| compound | symmetry | theory | result |
|---|---|---|---|
| KMnF4·H2O | C2/c, no. 15 | r²SCAN+U | 44 component of the elastic stiffness tensor in Voigt notation 5.5 GPa; 55 component of the elastic stiffness tensor in Voigt notation 18.4 GPa; 66 component of the elastic stiffness tensor in Voigt notation 15.8 GPa; 15 component of the elastic stiffness tensor in Voigt notation 17.1 GPa; 25 component of the elastic stiffness tensor in Voigt notation 1.4 GPa; 35 component of the elastic stiffness tensor in Voigt notation 9.0 GPa |
| Mg3Ag2Sn | P4/mmm | r2SCAN meta-GGA | 11 component of the elastic stiffness tensor in Voigt notation 84.3 GPa; 12 component of the elastic stiffness tensor in Voigt notation 49.3 GPa; 13 component of the elastic stiffness tensor in Voigt notation 51.1 GPa; 33 component of the elastic stiffness tensor in Voigt notation 74.2 GPa; 44 component of the elastic stiffness tensor in Voigt notation 11.6 GPa; 66 component of the elastic stiffness tensor in Voigt notation 33.2 GPa |